Computed values

crystal; symmetry; system; theory; remark; effective mass of electrons [m_0]; observed
CsBiNb2O7; P4/mmm; -; GGA-PBEsol; -; 0.52; -
β-lithium sulfate; P2₁/c, #14; -2.25% uniaxial strain along [010], other dimensions held; r²SCAN; -; 0.63; -
Sc₂Ge₂Se₅; P3̄m1, #164; -; GGA-PBE; -; 0.24; -
ScSbS₃; C2/m, #12; -; PBE+D3(BJ); -; 0.64; -
SnSi₃O₈; C2, #5; -; LDA; -; 0.64; -
SnSiO₄; P2, #3; +1% biaxial strain in the (001) plane; GGA-PBE; -; 0.54; -
YSc₄InN₆; C2/m, #12; +2.4% biaxial strain in the (001) plane, other dimensions held; GGA-PBEsol; doubtful; 0.33; -
BaSrZr₂O₆; P4/mmm, #123; -; r2SCAN+rVV10; -; 0.49; -
LuYAl₂O₆; P4/mmm, #123; at 4.5 GPa; LAK; -; 0.48; -
orthorhombic perovskite barium zirconium sulfide; -; +3% biaxial strain in the (010) plane; GGA-PBEsol; -; 0.29; -
Sb₂Se₃ (antimony selenide); Pnma, #62; -; GLLB-SC; doubtful; 0.52; electron mass 2.2 m_e
ScAgHf₂O₆; I4̄2m, #121; -; GGA-PBEsol; -; 0.42; -